Simulation summary

Within hybrid DFT (HSE06), La(Zr)-Y(Zr) in HfZrO₄ (HZO) [#7] (ordered alloy) (remark: the host may rearrange around La_Zr–Y_Zr(+2); the host may rearrange around La_Zr–Y_Zr(+1)) is found to have a trap level E_t − E_v (+1/+2) of 0.45 eV and a trap depth E_c − E_t (+1/+2) of 5.13 eV. Within DD-RSH-CAM, interstitial O in La2(SeO3)3 [Pnma] (remark: further charges may be stable) is found to have a trap level E_t − E_v (-2/0) of 4.15 eV and a trap depth E_c − E_t (-2/0) of 2.41 eV. Within r2SCAN+rVV10 with HSE06 band edges, Si(S) in Tl₂SiS₃ [#2] (on the 2i (0.48, 0.75, 1.0) site) is found to have a trap level E_t − E_v (0/+2) of 0.72 eV, a trap depth E_c − E_t (0/+2) of 1.92 eV, a trap level E_t − E_v (-2/-1) of 1.77 eV and a trap depth E_c − E_t (-2/-1) of 0.87 eV. La(Hg) in stannite-type Cu₂HgSiTe₄ was studied in hybrid DFT (HSE06), where its trap level E_t − E_v (0/+1) equals 0.84 eV and its trap depth E_c − E_t (0/+1) equals 0.00 eV. K on Ba's site in Ba4TiN4 [P-1] (site 2i at 0.25 0.73 0.46) was studied in r2SCAN with HSE06 band edges, where its trap level E_t − E_v (-1/0) equals 0.02 eV and its trap depth E_c − E_t (-1/0) equals 1.65 eV. Va(C) in Mg₂C (dimagnesium carbide) [#225] was studied in r2SCAN with HSE06 band edges (remark: further charges may be stable), where its trap level E_t − E_v (+1/+2) equals 1.33 eV, its trap depth E_c − E_t (+1/+2) equals 0.06 eV, its trap level E_t − E_v (0/+1) equals 1.38 eV and its trap depth E_c − E_t (0/+1) equals 0.02 eV. F(C)-P(C) in 4H-silicon carbide [#186] was studied in hybrid DFT (HSE06) (remark: F_C–P_C(+4) may not be converged), where its trap level E_t − E_v (+2/+4) equals 0.21 eV and its trap depth E_c − E_t (+2/+4) equals 2.93 eV. Within r2SCAN with HSE06 band edges, Va(Zn) in HgZnS₂ [#115] (remark: further charges may be stable) is found to have a trap level E_t − E_v (+2/+4) of 0.22 eV, a trap depth E_c − E_t (+2/+4) of 1.31 eV, a trap level E_t − E_v (-2/+2) of 0.58 eV and a trap depth E_c − E_t (-2/+2) of 0.95 eV. Cr(Zn) in CdZn₄Se₅ [#160] (Wyckoff site 3a, x = 0, y = 0, z = 0.8) was studied in r2SCAN with HSE06 band edges (remark: further charges may be stable), where its trap level E_t − E_v (0/+1) equals 0.54 eV, its trap depth E_c − E_t (0/+1) equals 1.37 eV, its trap level E_t − E_v (-1/0) equals 1.73 eV and its trap depth E_c − E_t (-1/0) equals 0.18 eV. Va(Li) in LiMg₂RuH₇ [#194] was studied in DD-RSH-CAM, where its trap level E_t − E_v (-1/+3) equals 2.74 eV and its trap depth E_c − E_t (-1/+3) equals 3.31 eV. Within r2SCAN with HSE06 band edges, Ti(Ta) in LuTaO₄ (lutetium tantalate) [#88] (remark: further charges may be stable) is found to have a trap level E_t − E_v (-1/+1) of 0.99 eV, a trap depth E_c − E_t (-1/+1) of 5.02 eV, a trap level E_t − E_v (-2/-1) of 5.08 eV and a trap depth E_c − E_t (-2/-1) of 0.93 eV. Within hybrid DFT (HSE06), Cl(F) in sellaite (magnesium fluoride) is found to have a trap level E_t − E_v (+1/+2) of 0.25 eV, a trap depth E_c − E_t (+1/+2) of 9.22 eV, a trap level E_t − E_v (0/+1) of 1.52 eV and a trap depth E_c − E_t (0/+1) of 7.95 eV. N on O's site in rhombohedral LaOF [R-3m] was studied in hybrid DFT (HSE06), where its trap level E_t − E_v (+2/+3) equals 1.21 eV, its trap depth E_c − E_t (+2/+3) equals 4.64 eV, its trap level E_t − E_v (-1/0) equals 2.17 eV and its trap depth E_c − E_t (-1/0) equals 3.68 eV. F on O's site in MgO2 [Pa-3] was studied in hybrid DFT (HSE06) (remark: further charges may be stable), where its trap level E_t − E_v (-1/0) equals 2.64 eV and its trap depth E_c − E_t (-1/0) equals 3.71 eV. Fe on Zn's site in Sr2ZnWO6 [P21/c] was studied in r2SCAN with HSE06 band edges (remark: further charges may be stable; The perfect crystal gains by a distortion that a defect or a carrier set off in another calculation, so it is probably unstable at 0 K, and these numbers are for the undistorted form), where its trap level E_t − E_v (-1/0) equals 3.94 eV, its trap depth E_c − E_t (-1/0) equals 0.64 eV, its trap level E_t − E_v (-2/-1) equals 4.19 eV and its trap depth E_c − E_t (-2/-1) equals 0.39 eV. Zr(Y) in YF₃ (yttrium fluoride) [#165] was studied in hybrid DFT (HSE06), where its trap level E_t − E_v (0/+1) equals 7.12 eV, its trap depth E_c − E_t (0/+1) equals 2.90 eV, its trap level E_t − E_v (-1/0) equals 8.52 eV, its trap depth E_c − E_t (-1/0) equals 1.50 eV, its trap level E_t − E_v (-2/-1) equals 8.91 eV and its trap depth E_c − E_t (-2/-1) equals 1.11 eV. Va(O) in zinc rhodium oxide spinel was studied in DD-RSH-CAM, where its trap level E_t − E_v (-1/0) equals 2.88 eV, its trap depth E_c − E_t (-1/0) equals 0.80 eV, its trap level E_t − E_v (-2/-1) equals 3.03 eV and its trap depth E_c − E_t (-2/-1) equals 0.66 eV. K vacancy in K2Si2O5 [Cc] (site 4a at 0.16 0.22 0.6) was studied in hybrid DFT (HSE06) (remark: further charges may be stable), where its trap level E_t − E_v (-1/0) equals 0.79 eV and its trap depth E_c − E_t (-1/0) equals 5.38 eV. Within PBE0, Ca on Al's site next to Ca on Al's site in wurtzite AlN [P63mc] is found to have a trap level E_t − E_v (+1/+2) of 0.46 eV, a trap level E_t − E_v (0/+1) of 0.93 eV, a trap level E_t − E_v (-1/0) of 1.38 eV and a trap level E_t − E_v (-2/-1) of 2.23 eV. Within DD-RSH-CAM, N(S) in Cu₂BeSiS₄ [#121] is found to have a trap level E_t − E_v (-1/0) of 1.16 eV and a trap depth E_c − E_t (-1/0) of 2.13 eV. Within r2SCAN with HSE06 band edges, Ni(Zn) in ZrCuSiAs-type LaZnAsO is found to have a trap level E_t − E_v (-1/0) of 0.60 eV, a trap depth E_c − E_t (-1/0) of 0.71 eV, a trap level E_t − E_v (-2/-1) of 1.04 eV and a trap depth E_c − E_t (-2/-1) of 0.27 eV. Within r2SCAN+rVV10 with HSE06 band edges, Li(Sn) in alpha-tin monoxide [#129] is found to have a trap level E_t − E_v (-1/0) of 0.11 eV and a trap depth E_c − E_t (-1/0) of 0.16 eV. Within hybrid DFT (HSE06), Li on Zn's site in CaZn2As2 [P-3m1] is found to have a trap level E_t − E_v (-1/0) of 0.01 eV and a trap depth E_c − E_t (-1/0) of 1.27 eV. Within hybrid DFT (HSE06), F(O) in alpha-magnesium orthogermanate (on the 8d position, fractional coordinates 0.16, 0.52, 0.27) (remark: further charges may be stable) is found to have a trap level E_t − E_v (-1/+1) of 4.25 eV and a trap depth E_c − E_t (-1/+1) of 1.22 eV.